Calculations on In(CH3)3 adsorbate on the bare Mo(110) surface (adsorbed without dissociation, 0.89/nm²) with rev-vdW-DF2 (remark: the same calculation in r2SCAN+rVV10 missed its lab check; partly dissociated, with a bond stretched by over 18%; at best metastable, as a reacted form is lower in r2SCAN+rVV10) yield an adsorption energy (negative if bound) of -1.84 eV. Calculations on an O atom (bonded to 2 Ga and 1 Zn; to 2 Ga and 2 Zn without the defect; 2.74 Å from the defect) at an O vacancy holding two H (charge 0; as two H on metals; the missing O was bonded to 1 In and 2 Ga; nearest metals Ga at 2.0 Å, Ga at 2.0 Å, In at 2.4 Å, Zn at 2.9 Å and Zn at 3.0 Å) in InGaZnO4 (amorphous) with r2SCAN meta-GGA (remark: not checked against measurements; a learned potential made the glass; with the core hole its sign may differ) yield an O 1s binding energy shift without final-state effects, relative to the O average in the defect-free film of -0.26 eV and an O 1s BE shift (initial state only, same atom, defective minus pristine) of -0.16 eV.